Simulation summary

DFT-r2SCAN run on monoclinic Fe2TiO5 (ferric titanate) [C2/c] finished: largest local moment = 3.68 μ_B, saturation magnetization = 0.00 T, E(lowest non-FM order) − E(FM) = -237 meV per magnetic atom
DFT-r2SCAN run on (201)-oriented orthorhombic Zr4BN2 surface [Cmmm] (remark: on (201), with the saddle 0.06 eV below the gas) finished: energy barrier for dissociating gaseous H2 on the surface (r²SCAN) = 0 eV
r²SCAN+rVV10 run on ErUTe4 [Imm2] finished: average volume per atom = 30.2 Å³/atom
HSE06 with spin-orbit coupling where it matters, at 300 K run on monoclinic zirconium molybdate [C2/c] finished: density of states effective mass for electrons m_de with the HSE06 hybrid functional = 1.66 m_e